Computed values

formula	space group	case	theory	theoretical E$_{gap}$ [eV]
ScNbCo$_{2}$Sb$_{2}$	#31	(100)-oriented surface, d$_{slab}$ = 10.5 Å	HSE	0.56